| Formula | Space group | Case | Theory | Electronic density of states near the Fermi level (within about 0.4 eV) [states/eV per atom] |
|---|---|---|---|---|
| Ca4Zn3In | I4/mmm, tetragonal | neutral vacant Zn site (site 2 of 2), supercell size: 32 atoms | r2SCAN | 0.640 |